DFT results

Within PBE+U, Li5Ni2O2F5 in I4/mmm is found to have a V/N of 9 Å³ per atom.
Within DFT-PBEsol, MgCd2ZnO4 in Cm (under uniaxial strain of -2.25% in the [100] direction) is found to have a V/N of 14 Å³ per atom.